At the r2SCAN+rVV10 level, a top Cu atom (originally bonded to 3 Cl) carrying 1 Br (the surface has 1 Cl fewer) on CuCl(110) surface (1.60 nm² supercell) (remark: the whole slab distorted, so it may not be the real surface) shows a Bader atomic charge of Cu of 0.58 e, a displacement of the Cu atom away from the surface of 0.00 angstrom, a bond length from the Cu atom to its nearest bonded surface atom of 2.26 angstrom and a remaining surface coordination of the Cu atom, ligands excluded of 2.